Simulation summary

compound & space group & system & theory & result \\
\hline
magnesium oxide MgO & - & film with its surfaces parallel to the (001) planes, approx. thickness 8 Å, Ni instead of the outermost Mg & WC & density of states within about 0.2 eV of the Fermi level 0.268 states/eV per atom; spin polarisation near the Fermi level -48.15 %; largest spin moment on one atom 1.397 μB \\
zirconium sulfide ZrS & - & film with its surfaces parallel to the (10$\bar{1}$0) planes, approx. thickness 12 Å, N instead of the outermost S & r2SCAN & density of states within about 0.2 eV of the Fermi level 0.468 states/eV per atom \\
titanium zinc silicide Ti$_{2}$ZnSi & Pmmm & - & LDA & density of states within about 0.2 eV of the Fermi level 0.774 states/eV per atom \\
intermetallic NiAuSn$_{2}$ & P$\bar{3}$m1 & - & rSCAN & density of states within about 0.2 eV of the Fermi level 0.445 states/eV per atom; mean Fermi velocity 7.513 10⁵ m/s \\